First-principles data

Crystal  Case  Theory  Remark  Segregation energy from an interstitial site in bulk Si (negative if bound) [eV]
interstitial O at the Σ5 (310)[001] symmetric tilt grain boundary in diamond-cubic Si  most stable interstitial site, charge 0, one solute atom per 0.94 nm²  r2SCAN meta-GGA  not checked against measurements  -0.58